First-principles data

| crystal | space group | case | method | remark | result |
|---|---|---|---|---|---|
| trigonal PbSbAsO6 | P312, no. 149 | - | PBE | - | mh* (harmonic average over directions) 0.676 mₑ; shear modulus (VRH average) 47.46 GPa; polycrystalline Young's modulus (Hill) 123.4 GPa; highest Γ-point phonon frequency of the simulation cell 653.5 cm^-1; energy relative to the composition-weighted average of PbSb2O6 and PbAs2O6 in their P-31m forms 12.95 meV atom⁻¹; Poisson's ratio νH in the Hill approximation 0.300 |
| rhombohedral ordered In0.5Ga0.5AlO3 | R3, no. 146 | - | PBE+D3(BJ) | doubtful | mh* (harmonic average over directions) 2.034 mₑ |
| orthorhombic ordered Hf0.5Zr0.25Ti0.25NBr | Fmm2, no. 42 | sheet, layer count 1 | SCAN | - | mh* (harmonic average over directions) 0.394 mₑ |
| monoclinic ordered Na2Mg0.5Cd0.5Cl4 | P2/m, no. 10 | - | PBEsol | - | mh* (harmonic average over directions) 1.528 mₑ; shear modulus (VRH average) 12.48 GPa; polycrystalline Young's modulus (Hill) 32.66 GPa; highest Γ-point phonon frequency of the simulation cell 334.5 cm^-1; energy relative to the composition-weighted average of Na2CdCl4 and Na2MgCl4 in their Pbam forms 1.195 meV atom⁻¹; Poisson's ratio νH in the Hill approximation 0.309 |
| trigonal SnPb3I8 | P-3m1, no. 164 | - | PBE+D3(BJ) | doubtful | mh* (harmonic average over directions) 0.734 mₑ |
| tetragonal CsNaPdI2Br4 | I-4m2, no. 119 | - | TPSS | doubtful | mh* (harmonic average over directions) 1.078 mₑ |
| rhombohedral ordered In0.4Ga0.4Al0.2P | R3m, no. 160 | - | r2SCAN | - | mh* (harmonic average over directions) 0.283 mₑ |
| trigonal ScInGaN3 | P3m1, no. 156 | - | RPBE | - | mh* (harmonic average over directions) 0.678 mₑ |
| triclinic ScInGeSiO7 | P1, no. 1 | - | revPBE | - | mh* (harmonic average over directions) 2.304 mₑ |
| tetragonal ordered LiBr0.5Cl0.5 | P4/mmm, no. 123 | - | PBEsol | - | mh* (harmonic average over directions) 1.157 mₑ |
| monoclinic HfZr2GeSi2N8 | Pm, no. 6 | - | PBEsol | doubtful | mh* (harmonic average over directions) 1.512 mₑ |
| BN | Fmm2 | sheet, 2 layers | r2SCAN | - | mh* (harmonic average over directions) 0.692 mₑ |
| monoclinic HfSnW2O10 | Cm, no. 8 | - | rev-vdW-DF2 | - | mh* (harmonic average over directions) 2.458 mₑ |
| TiGe2SiO8 | Pmmn | - | r2SCAN | - | mh* (harmonic average over directions) 1.467 mₑ |
| cubic ordered Ba0.5Sr0.5Hf0.5Ti0.5O3 | F-43m, no. 216 | - | PBEsol | doubtful | mh* (harmonic average over directions) 1.180 mₑ |
| HfThSi2O8 | I-4m2 | - | PBEsol | - | mh* (harmonic average over directions) 1.210 mₑ; shear modulus (VRH average) 77.67 GPa; polycrystalline Young's modulus (Hill) 205.9 GPa; highest Γ-point phonon frequency of the simulation cell 997.0 cm^-1; energy relative to the composition-weighted average of ThSiO4 and HfSiO4 in their I41/amd forms 65.05 meV atom⁻¹; Poisson's ratio νH in the Hill approximation 0.326 |